First-principles data

At the r²SCAN level, the (101) surface of FeCo2B (Pnma) shows a vacuum work function of 4.3 eV.
According to r²SCAN, the (01-12) face of Sc2C (scandium carbide) (P-3m1, no. 164) has a vacuum work function of 3.1 eV.
According to r2SCAN+rVV10, the (1 1 0) face of GaBi2Te (gallium bismuth telluride) (P4/mmm, no. 123) has a vacuum work function of 4.4 eV.
At the r²SCAN level, intermetallic Fe3In2(10-11) surface (R-3m, no. 166) shows a vacuum work function of 4.4 eV.
According to r²SCAN, the (1 3 2) face of ScAl7Ti8N16 (scandium aluminum titanium nitride) (P-1, no. 2) has a vacuum work function of 2.6 eV.
According to r²SCAN, intermetallic Y5Ir3(2 1 1) surface (P4/ncc, no. 130) has a vacuum work function of 3.1 eV.
At the r²SCAN level, intermetallic Mn3Al5(1 1 6) surface (I4/mmm, no. 139) shows a vacuum work function of 4.4 eV.
At the r2SCAN+rVV10 level, the (001) surface of La2GeS (I41/amd) shows a vacuum work function of 3.3 eV.